Calculated properties

1. monoclinic Li4Hg2O3 (lithium mercury oxide) [C2/m, No. 12]: r²SCAN density 6.63 g/cm³, energy above competing phases 33 meV/atom, cohesive energy 3.20 eV/atom
2. orthorhombic La6 O15 Re1 Ta1 W1 [Pmmm, No. 47], NSP calculation: r²SCAN density 7.40 g/cm³, cohesive energy 6.99 eV/atom
3. Ni2InGaO5 [Cmcm]: r2SCAN+U density 7.02 g/cm³, energy above competing phases 70 meV/atom
4. scheelite-type BaMoO4 [I41/a]: r²SCAN density 4.91 g/cm³, energy above competing phases -116 meV/atom, cohesive energy 5.93 eV/atom [experimental value: density 4.87 g/cm³ (scheelite, X-ray density, X-ray diffraction)]
5. trigonal HgNiSe2 (mercury nickel selenide) [P3, No. 143], NSP calculation: r2SCAN+rVV10 density 8.03 g/cm³, cohesive energy 3.02 eV/atom, states at Fermi level 0.282 per eV per atom
6. rhombohedral CaY2ZrO6 (calcium yttrium zirconium oxide) [R3, No. 146]: r²SCAN density 4.82 g/cm³, cohesive energy 6.99 eV/atom
7. monoclinic NiTi2NbN5 (nickel titanium niobium nitride) [Cm, No. 8]: r²SCAN density 5.20 g/cm³, energy above competing phases 110 meV/atom, cohesive energy 6.03 eV/atom
8. orthorhombic Nb3N4 (niobium nitride) [Pnnm, No. 58]: r²SCAN density 6.86 g/cm³, energy above competing phases 62 meV/atom, cohesive energy 6.65 eV/atom, states at Fermi level 0.49 per eV per atom
9. orthorhombic LaMo3N5 (lanthanum molybdenum nitride) [Pbcm, No. 57], NSP calculation: r²SCAN density 7.48 g/cm³, cohesive energy 5.90 eV/atom, states at Fermi level 0.15 per eV per atom
10. orthorhombic VCo3P3 (vanadium cobalt phosphide) [Pbam, No. 55], NSP calculation: r2SCAN+rVV10 density 6.40 g/cm³, cohesive energy 4.90 eV/atom, states at Fermi level 0.887 per eV per atom
11. triclinic Zn7Fe22O40 (zinc iron oxide) [P1, No. 1]: r2SCAN+U density 5.16 g/cm³, energy above competing phases 18 meV/atom
12. rhombohedral Ni3 O5 Si1 [R-3, No. 148]: r2SCAN+U density 4.41 g/cm³, energy above competing phases 144 meV/atom
13. orthorhombic LaMnSi2 (lanthanum manganese silicide) [Cmcm, No. 63]: r²SCAN density 5.29 g/cm³, energy above competing phases -2 meV/atom, cohesive energy 4.78 eV/atom, states at Fermi level 0.38 per eV per atom
14. cubic CsAg intermetallic [Pm-3m, No. 221]: r²SCAN density 4.58 g/cm³, cohesive energy 1.67 eV/atom, states at Fermi level 0.025 per eV per atom
15. Sc2MoO5 [Pnnm]: r²SCAN density 4.34 g/cm³, energy above competing phases 76 meV/atom, cohesive energy 6.61 eV/atom
16. tetragonal MgFe2ZnGe2 (magnesium iron zinc germanide) [P4/nmm, No. 129]: r²SCAN density 6.30 g/cm³, energy above competing phases 40 meV/atom, cohesive energy 3.46 eV/atom, states at Fermi level 0.37 per eV per atom